Computed values

Within DFT (PBEsol), N at the (10-11)[1-210] symmetric tilt grain boundary in hcp Ru (one solute atom per 0.66 nm²) (remark: the same calculation in r2SCAN missed its lab check) is found to have a segregation energy at the most stable site, relative to an interstitial site in bulk Ru (negative = favorable segregation) of -0.70 eV.

Within r2SCAN meta-GGA, B at the Ru/TiN coincidence phase boundary, (0001) plane of Ru against the Ti-terminated (111) plane of TiN (one solute atom per 1.01 nm², matched at 16:13 surface cells, rotated by 13.9°, TiN strained by 0.3% and 0.3%) (remark: not checked against measurements; an idealized interface, with no sites tried inside the TiN) is found to have a segregation energy at the most stable site, relative to an interstitial site in bulk Ru (negative = favorable segregation) of -1.11 eV.

Within r2SCAN meta-GGA, the Ru(0001)/Ti(0001) coincidence interface with a solute O atom (most stable interstitial site, one solute atom per 1.01 nm², matched at 16:13 surface cells, rotated by 13.9°, Ti strained by 2.2% and 2.2%) (remark: not checked against measurements; an idealized interface, with no sites tried inside the Ti; a lower structure may exist) is found to have a solute trapping energy relative to an interstitial site in bulk Ru, negative if trapped of -6.03 eV.

N at the coincidence interface of Ru(0001) with N-terminated wurtzite AlN(000-1) (one solute atom per 0.76 nm², matched at 4:3 surface cells, rotated by 30°, AlN strained by 0.5% and 0.5%) was studied in DFT (PBEsol) (remark: not checked against measurements; an idealized interface, with no sites tried inside the AlN), where its segregation energy at the most stable site, relative to an interstitial site in bulk Ru (negative = favorable segregation) equals -0.43 eV.